r2SCAN gives the (110) surface of CuBe (Pm-3m) a surface energy per unit area of 1.96 J m⁻².
r2SCAN predicts that the (1 1 1) Ru2Tm3La2 surface (No. 2) has a WF of 2.61 eV.